Simulation summary

[GLLB-SC] Mg2ZnO3 (P-3m1), +1.6% uniaxial strain along [1-100]: conduction-band effective mass = 0.39 m₀
[r2SCAN meta-GGA] silver chromate (Cmcm), cell parameters taken from Na2CrO4 (remark: doubtful): conduction-band effective mass = 1.71 m₀
[GGA-PBEsol] SnMg4SiO8 (P3m1), +1.5% strain along the [0001] axis, no transverse cell relaxation: conduction-band effective mass = 0.40 m₀
[GGA-PBE] Al4InN5 (R-3m): conduction-band effective mass = 0.48 m₀
[GGA-PBE] BaCdOSe (Cmcm): conduction-band effective mass = 0.17 m₀
[GGA-PBEsol] LiRbF2 (C2/c), +2.4% strain along the [100] axis, no transverse cell relaxation: conduction-band effective mass = 0.54 m₀
[GGA-PBE] WSnO5 (I4mm), under an applied pressure of 12 GPa (remark: doubtful): conduction-band effective mass = 1.17 m₀
[WC+SOC] beta-lead fluoride, +2.4% (001) biaxial strain, out-of-plane dimension fixed (remark: doubtful): conduction-band effective mass = 0.77 m₀
[DFT-LDA] Zn2Pb3S3Se2 (R3m), cell parameters taken from Cd3Zn2S3Se2 (remark: doubtful: a control may not isolate what it is meant to, or may not be quite as described): conduction-band effective mass = 0.61 m₀
[r²SCAN+D3(BJ)] CsKGe2Br6 (Pm), -3% uniaxial strain along [100]: conduction-band effective mass = 0.53 m₀
[GGA-PBE] BiAu2SbS4 (Cc), +1.5% strain along the [001] axis, no transverse cell relaxation (remark: doubtful): conduction-band effective mass = 0.86 m₀
[GGA-PBE] Li2TaSbO6 (R3): conduction-band effective mass = 0.70 m₀
[PBEsol+D3(BJ)] Al3GaIn2N6 (P3m1), under an applied pressure of 2.5 GPa: conduction-band effective mass = 0.18 m₀
[GGA-PBE] zinc germanium phosphide (I-42d), cell parameters taken from CdGeP2: conduction-band effective mass = 0.06 m₀
[GGA-PBE] GeSc4Te7 (P-3m1): conduction-band effective mass = 0.60 m₀
[PBE+rVV10L] Al3Si6N11 (P4bm) (remark: doubtful): conduction-band effective mass = 0.38 m₀
[GGA-PBEsol] cadmium metatantalate (C2/m): conduction-band effective mass = 0.89 m₀
[DFT-LDA] 3R-molybdenum diselenide (R3m), +1.5% biaxial strain parallel to (0001): conduction-band effective mass = 0.60 m₀; vs experiment: MoSe2 (P63/mmc): electron mass = 0.8 m_e (monolayer)
[RPBE] Ti2HfSn3O9 (P4mm): conduction-band effective mass = 1.11 m₀
[DFT-LDA] In4CdZnSe8 (C2): conduction-band effective mass = 0.10 m₀
[GGA-PBE] Ge3Zn5O8 (Pm): conduction-band effective mass = 0.60 m₀
[DFT-LDA] Pb2ZrSnO6 (R3m), at 5 GPa: conduction-band effective mass = 0.33 m₀
[GGA-PBE] GeSiO4 (Pc), +0.5% axial strain in the [010] direction: conduction-band effective mass = 0.63 m₀
[GGA-PBEsol] Sc2Se2Te, 2D sheet, under an in-plane biaxial strain of +3.6%: conduction-band effective mass = 0.93 m₀